According to r2SCAN+rVV10 on r2SCAN geometries, cleavage through a sheet of Te on Mo sites in the (100) plane of Mo (space group Im-3m) (2.52 Te per nm² or 1 per 4 primitive cells of the plane, neutral cell, cut between atomic planes 1.58 Å apart) (remark: not checked against measurements; r2SCAN probably overstates the clean faces' magnetism) has a change in unrelaxed cleavage energy per Te atom with respect to the pristine crystal of -3.60 eV, a maximum traction under rigid separation (estimated at the r2SCAN peak-traction opening) of 36.6 GPa and a relative change in maximum cleavage stress with respect to the pristine crystal, estimated at the separation where the r²SCAN traction peaks of -17.9 %. At the HSE06 level, C on Al's site next to a vacancy of Al in alpha-Al2O3 (space group R-3c) (charge 0, spin 1, about C1 symmetry, nucleus: C with 3 O at 1.28 to 1.29 Å, part of the defect, 6.87 Å from the atom with the most spin) (remark: the ground state is unsure) shows an A_iso(¹³C) of 0.00 MHz, a dipolar ¹³C hyperfine coupling constant T (A∥ = a_iso + 2T) of 0.36 MHz and a spin density integrated over the atom's Voronoi cell of 0.000 electrons. At the r2SCAN+rVV10//rev-vdW-DF2 level, Cl transfer to the surface (WOCl4* → WOCl3* + Cl*) on the Si-terminated (112) slab of tetragonal WSi2 with a preadsorbed H layer of 7.2 atoms nm⁻² (1.24 nm² surface supercell) (remark: the same calculation in rev-vdW-DF2 missed its lab check on clean surfaces' barriers; the layer rearranges into a higher form than its reference, and a lower one may exist; DFT didn't follow the whole path) shows an activation energy from the adsorbed reactant of 0.74 eV. According to HSE06 on r2SCAN+rVV10 geometries, tetragonal ZrO2:Y,Mo (P42/nmc, 6.25% Y and 3.12% Mo relative to all cations) (0 GPa, Zr29Y2MoO64 quasirandom supercell, single configuration) (remark: not checked against measurements) has a calculated E_gap (counting any defect levels) of 3.79 eV. At the optB88-vdW//rev-vdW-DF2 level, the reaction AlH(CH3)2F* → AlH(CH3)2* + F* on Al/Ru-terminated RuAl(110) (remark: this method puts whole depositions too far uphill) shows a reaction energy with each species adsorbed separately of 0.01 eV. According to r2SCAN+rVV10, the band of the Si-O stretch of OH bonded to Si (mixed with the bend of OH bonded to Si; motion of the slab's own bonds; the higher in wavenumber of 2 such; one mode per cell) at the reacting site before the step O-H* + SiMe2(NMe2)2 → O-SiMe(NMe2)2* + CH4 on a-SiO2 surface at a coverage of 4.1 OH/nm² (1.5 nm² supercell) (remark: not checked against measurements; one small patch, and a learned potential made the glass) has an infrared intensity I⊥ (per cell, field perpendicular to the surface plane) of 1.9 km/mol. According to rev-vdW-DF2 with spin-orbit coupling, a 6-layer stack of MoS2 in AbA BcB AbA BcB CaC AbA stacking (sites lettered from the bottom, anions in capitals) (remark: not checked against measurements) has a ΔV (electrostatic potential averaged over atomic sites, layer 2 − layer 1, counted from the bottom) of -51.3 mV, a ΔV (electrostatic potential averaged over atomic sites, layer 3 − layer 2, counted from the bottom) of 60.5 mV, a ΔV (electrostatic potential averaged over atomic sites, layer 4 − layer 3, counted from the bottom) of -62.1 mV, a ΔV (electrostatic potential averaged over atomic sites, layer 5 − layer 4, counted from the bottom) of -63.4 mV and a ΔV (electrostatic potential averaged over atomic sites, layer 6 − layer 5, counted from the bottom) of -71.6 mV. At the r2SCAN level, an In atom (bonded to 5 O; 3.45 Å from the defect) at interstitial H (charge +1; as a hydroxyl; nearest metals Zn at 2.4 Å, In at 2.7 Å, In at 2.8 Å, In at 3.0 Å and In at 3.5 Å) in a-InZnO (In:Zn = 5:1) (remark: such values missed their lab check, which had only other elements; a learned potential made the glass) shows a ¹¹⁵In quadrupole coupling C_Q (eQV_zz/h) of 207 MHz and a η (EFG) of 0.09.